According to PET-OMAD-S (machine-learned potential), Pt3Rh in Pm-3m (at 4 GPa) has a lowest optical phonon frequency at Γ (imaginary shown as negative) of 138.6 1/cm.